Computed values

With HSE06, we obtain for the (100) facet of beryllium cadmium selenide (BeCdSe2) [Pna21] (13.5 Å thin film) a calculated direct gap Eg,dir of 2.881 eV.
With r²SCAN+D3(BJ)+SOC, we obtain for Ag at the Cu position in calcium copper oxide (CaCu2O3) [Pmmn] (sublattice concentration 1/16) (remark: doubtful: it includes the strain energy of another functional's geometry) a substitutional energy of 0.99 eV.
Calculations on tantalum nitride (Ta4N5) [I4/m] with BEEF-vdW yield a density of states N(E) averaged over approximately EF ± 0.4 eV of 0.200 states/eV per atom.
With r²SCAN+rVV10, we obtain for intermetallic Zr3Fe2Rh (101) [P4/mmm] (12.0 Å thin film) a density of states N(E) averaged over approximately EF ± 0.2 eV of 0.689 states/eV per atom, a spin polarisation near the Fermi level of 7.67 % and a maximum local spin moment of 2.886 μB.
Calculations on WMoP2O8F2 [P-1] with HSE06 yield a maximum local spin moment of 2.343 μB.
With r2SCAN, we obtain for Ir2LaSiGe [I212121] a density of states N(E) averaged over approximately EF ± 0.4 eV of 0.500 states/eV per atom and a mixing energy relative to LaIr2Ge2 and LaIr2Si2 in the P4/nmm structure of 2.942 meV per atom.
With MACE-MPA-0 (machine-learned potential), we obtain for CaAg2GaS4 [I-42m] an incompressibility of 53 GPa.
With BLYP, we obtain for perovskite InLaO3 (remark: doubtful: it includes the strain energy of another functional's geometry) a formation energy of -2.53 eV atom⁻¹.
Calculations on neutral interstitial Ca in calcium vanadium oxide (Ca6VO8) [I4/mmm] (30-atom cell, μi = μi(pure element)) with OFR2 (remark: doubtful: it includes the strain energy of another functional's geometry) yield a defect formation energy of -2.19 eV.
With HSE06, we obtain for intermetallic La2Ni2Ga (100) [Cmmm] (9.8 Å thin film) a density of states N(E) averaged over approximately EF ± 0.2 eV of 0.577 states/eV per atom.
With PET-MAD-S 1.6+D3(BJ) (machine-learned potential), we obtain for Sn2HfS3Se3 [R3] an incompressibility of 35 GPa.
With r2SCAN, we obtain for Mg2TiPd9 [P4/mmm] a unit cell dimension a of 3.911 Å and a unit-cell edge length c of 11.81 Å.